Simulation summary

According to DFT (PBEsol), a neutral Sc vacancy in a sheet of ScInS3 (20-atom cell) has a net μ<sub>spin</sub> per cell of 1 μ_B.